Computed values

Compound; Symmetry; Functional; Result
K2SrBr4; Pbam; r²SCAN+rVV10; "nearest neighbours (Sr–Br) 2.99 Å; nearest neighbours (K–Br) 3.25 Å"
tetragonal Au5Cs8At; No. 82; DFT-r2SCAN; "nearest neighbours (Cs–Au) 3.63 Å; nearest neighbours (Cs–At) 3.84 Å"
orthorhombic Ag2CaF4; No. 65; DFT-r2SCAN; "nearest neighbours (Ca–F) 2.24 Å; nearest neighbours (Ag–F) 2.46 Å"
hexagonal SnCo3La3; No. 176; DFT-r2SCAN; "nearest neighbours (Co–Co) 2.39 Å; nearest neighbours (La–Co) 2.91 Å; nearest neighbours (La–Sn) 3.46 Å"
CuIrTeO6; C2/c; r²SCAN+U; "nearest neighbours (Te–O) 1.94 Å; nearest neighbours (Ir–O) 1.96 Å; nearest neighbours (Cu–O) 2.02 Å"
cubic Pt4PdY; No. 216; DFT-r2SCAN; "nearest neighbours (Pt–Pt) 2.64 Å; nearest neighbours (Pd–Pt) 3.10 Å; nearest neighbours (Y–Pt) 3.10 Å"
C6H6CaCl2N2O; Pc; r²SCAN+rVV10; nearest neighbours (H–Cl) 2.29 Å
Cs3Eu2I2Br5; I4/mmm; r²SCAN+rVV10; "nearest neighbours (Eu–Br) 2.93 Å; nearest neighbours (Eu–I) 3.17 Å; nearest neighbours (Cs–I) 3.78 Å; nearest neighbours (Cs–Br) 3.89 Å"
hexagonal BiKCs2; No. 194; r²SCAN+rVV10; "nearest neighbours (K–Bi) 3.63 Å; nearest neighbours (Cs–Cs) 3.99 Å"
cubic Al2Y6N; No. 225; DFT-r2SCAN; "nearest neighbours (Y–N) 2.35 Å; nearest neighbours (Y–Al) 3.40 Å"
monoclinic Ca3Se2O6I2; No. 15; DFT-r2SCAN; "nearest neighbours (Se–O) 1.67 Å; nearest neighbours (Ca–O) 2.32 Å; nearest neighbours (Ca–I) 3.21 Å"
Ta14AuS2; R-3; DFT-r2SCAN; "nearest neighbours (Ta–S) 2.46 Å; nearest neighbours (Ta–Ta) 2.62 Å; nearest neighbours (Ta–Au) 2.86 Å"
rhombohedral ordered BiSb0.5As0.5; No. 166; r²SCAN+rVV10; "nearest neighbours (Bi–As) 3.01 Å; nearest neighbours (Bi–Sb) 3.14 Å"
triclinic CrAl19O30; No. 1; r²SCAN+U; "nearest neighbours (Al–O) 1.83 Å; nearest neighbours (Cr–O) 1.95 Å"
orthorhombic Zn5MnSc6; No. 71; DFT-r2SCAN; "nearest neighbours (Sc–Zn) 2.84 Å; nearest neighbours (Sc–Mn) 2.91 Å"
Rb3Cu2NiCl9; P-3m1; r²SCAN+U; "nearest neighbours (Ni–Cl) 2.41 Å; nearest neighbours (Cu–Cl) 2.42 Å; nearest neighbours (Rb–Cl) 3.44 Å"